formula & case & functional & remark & O K-edge XAS peak cross-section (1st of 3 peaks) [Mb] & peak absorption cross section at the oxygen K edge (2nd peak out of 3) [Mb] & O K-edge XAS peak height (absolute cross section, 3rd of 3 peaks) [Mb] \\
\hline
a-InGaZnO4 (low density, 5.53 g/cc) & O atom (neighbours Ga at 1.85 Å (which has 4 O), Zn at 1.87 Å (3 O), Zn at 1.97 Å (4 O)), quenched structure 3, no defects, broadening of 1 eV, energy axis shifted so the ZnO peak matches experiment & LAK with a full core hole on r²SCAN geometries & not checked against measurements; a learned potential made the glass & 1.17 & 0.66 & 0.51 \\